DFT results

| Compound | System | Theory | Remark | Result |
|---|---|---|---|---|
| Me-amd overlayer on the Ru(0001) surface | 1.02 nm² cell, Me-amd: N,N'-dimethylacetamidinate | r²SCAN+rVV10//rev-vdW-DF2 | not checked against measurements | mean formation energy per adsorbate (1.0 per nm², against CH4(g), NH3(g) and H2(g)) 2.87 eV; mean formation energy per adsorbate (2.0 per nm², against CH4(g), NH3(g) and H2(g)) 3.02 eV; mean formation energy per adsorbate (2.9 per nm², against CH4(g), NH3(g) and H2(g)) 3.17 eV; mean formation energy per adsorbate (3.9 per nm², against CH4(g), NH3(g) and H2(g)) 3.34 eV |
| non-crystalline In–Ga–Zn oxide with [In]:[Ga]:[Zn] = 2:1:3 | O atom (bonded to 3 In and 1 Zn; 2.68 Å from the defect) at an O vacancy holding one H (charge -1; as H on metal; the missing O was bonded to 2 In and 1 Zn; nearest metals Zn at 1.8 Å, In at 2.1 Å, In at 2.3 Å, In at 3.3 Å and In at 3.4 Å) | HSE06 on r²SCAN geometries | such values missed their lab check; a learned potential made the glass; metals trap two of the electrons, and in HSE06 such forms are almost never as stable as charge +1; includes a lasting rearrangement of the glass | quadrupole coupling C_Q of ¹⁷O 1.49 MHz |
| the gas-phase dissociative ionization e⁻ + FeF(CO)4 → FeF(CO)3 + CO⁺ + 2 e⁻ | - | PBE0-D3(BJ)//ωB97X-D3(BJ) | not checked against measurements; a ground state's spin is unsure | thermochemical threshold energy at 0 K 14.72 eV |
| non-crystalline In–Ga–Zn oxide with [In]:[Ga]:[Zn] = 2:1:1 | Zn atom (with a share of the trapped electrons; neighbours O at 2.02, 2.10 and 2.18 Å; nearest metal Zn at 2.57 Å; 1.58 Å from the defect) at an O vacancy (charge 0; the missing O was bonded to 2 In and 2 Zn; nearest metals Zn at 1.6 Å, Zn at 1.9 Å, In at 2.1 Å, In at 2.5 Å and Ga at 3.4 Å) | LAK on r²SCAN geometries | such values missed their lab check; a learned potential made the glass | quadrupole coupling C_Q of ⁶⁷Zn -15.8 MHz; field-gradient asymmetry η 0.26 |
| Hf-site Mn in free-standing 1T-HfS2 single layer | - | r²SCAN+rVV10 | such values missed their lab check | transition level above valence band (0/-1) 1.04 eV; transition level below conduction band (0/-1) 0.59 eV; transition level relative to the vacuum level (0/-1) -5.67 eV; transition level above valence band (-1/-2) 1.67 eV; transition level below conduction band (-1/-2) -0.04 eV; transition level relative to the vacuum level (-1/-2) -5.04 eV |
| the gas-phase dissociative ionization e⁻ + Mo(CF3)Cl5 → MoCl5⁺ + CF3 + 2 e⁻ | - | B2GP-PLYP-D3(BJ)//ωB97X-D3(BJ) | not checked against measurements | thermochemical threshold energy at 0 K 9.48 eV |
| CsCl-type RuSi(110) slab with one Ni-for-Ru substitution 2.2 Å below its Ru/Si-terminated surface | - | rev-vdW-DF2 | - | height of Ni above the clean surface's top atoms -2.25 Å; displacement of Ni from the lattice site 0.04 Å; distance from Ni to the nearest Si 2.46 Å; distance from Ni to the nearest Ru 2.82 Å; Bader charge of Ni -0.18 e; largest displacement of a host atom 0.12 Å |
| non-crystalline In-Zn oxide of metal composition In:Zn = 1:3 | O atom (bonded to 1 In and 3 Zn; 2.81 Å from the defect) at interstitial H (charge -1; as H on metal; nearest metals Zn at 1.7 Å, Zn at 1.8 Å, In at 2.7 Å, Zn at 2.7 Å and Zn at 2.9 Å) | LAK on r²SCAN geometries | such values missed their lab check; a learned potential made the glass; usually not the lowest form at this charge | quadrupole coupling C_Q of ¹⁷O 1.59 MHz |
| CH3C(CH2)N* + O* → CH3C(CH)N* + OH* step on the (110) surface of W | - | r²SCAN+rVV10//rev-vdW-DF2 | not checked against measurements | reaction energy (each species adsorbed separately) 0.77 eV |
| dissociative ionization of gaseous ZrHCl into ZrH + Cl⁺ + 2 e⁻ by electron impact | - | PBE0-D3(BJ)//ωB97X-D3(BJ) | not checked against measurements; a ground state's spin is unsure | thermochemical threshold energy at 0 K 18.12 eV |
| gaseous Hf(O)H2 | name: dihydridooxohafnium | binary-encounter-Bethe (BEB) theory on Hartree-Fock orbitals with an ωB97M-V threshold | not checked against measurements; Hartree-Fock's electronic state may differ from DFT's | total electron-impact ionization cross section at 12 eV 0.225 Å²; total electron-impact ionization cross section at 15 eV 1.38 Å²; total electron-impact ionization cross section at 20 eV 3.14 Å²; total electron-impact ionization cross section at 30 eV 5.16 Å²; total electron-impact ionization cross section at 50 eV 6.58 Å²; total electron-impact ionization cross section at 70 eV 6.88 Å² |
| bare Mo(110) | reaction MoCl5 → MoCl4* + Cl* at a full inhibitor layer of CF3COOH (bound by CF3COOH → C2OF3* + O* + ½ H2; 3.9 per nm²), less one molecule per cell,, 1.54 nm² cell | rev-vdW-DF2//r²SCAN+rVV10 | not checked against measurements; from a constrained structure, not a true saddle; the inhibitors move aside, over an unknown barrier | transition-state energy (relative to the separated reactants) -1.54 eV; activation barrier (from the adsorbed state) 0.24 eV |
| Ir(cyclo-CCHCHCHCH)(CO)2 adsorbed on the Ir(211) surface | - | rev-vdW-DF2 | this method missed its lab check | formation energy (against Ir(s), CH4(g), H2O(g) and H2(g)) 5.45 eV |
| corundum (Al2O3) | point defect Vac_O, net spin 1 μB at charge -1 and 0 μB at charge -2 | HISS | one charge is never the lowest (negative U); this method missed its lab check | transition level above valence band (-1/-2) 8.62 eV; transition level below conduction band (-1/-2) 0.83 eV |
| an isolated pair of neutral Co and Tc atoms | lowest electronic state found, classical scattering by the repulsive part of the potential, by centre-of-mass energy | scalar-relativistic r²SCAN | not checked against measurements | momentum-transfer cross section (at 100 eV) 3.61 Å²; momentum-transfer cross section (at 300 eV) 2.36 Å²; momentum-transfer cross section (at 1000 eV) 1.36 Å²; momentum-transfer cross section (at 3000 eV) 0.733 Å² |
| gaseous La(SH) | name: (sulfanyl)lanthanum | CCSD(T)//ωB97X-D3(BJ) | not checked against measurements | adiabatic ionization energy 5.74 eV; vertical electron affinity 0.93 eV; adiabatic electron affinity 0.97 eV; anion vertical detachment energy 1.04 eV |